Simulation summary

1. rock-salt CsF in Fm-3m, at 2 GPa: GW (G₀W₀@PBE) calculated direct band gap 8.369 eV
2. matlockite-type SrFCl in P4/nmm: PBE+D3 electron effective mass m* 0.54 m0